Calculated properties

Task: estimate the HSE03 result for a cubic ScZrRuFe(110) slab (space group F-43m, no. 216) (6.7-Å-thick slab).
Answer: magnetic moment 0.45 μ_B/atom

Q: What does DFT (LDA) give for LiTlZnSe2 (space group P3m1)?
A: The VRH shear modulus G is 20.87 GPa, the polycrystalline Young's modulus (Hill) is 53.99 GPa, the elastic stiffness c11 is 73.71 GPa and the elastic stiffness c12 is 30.70 GPa.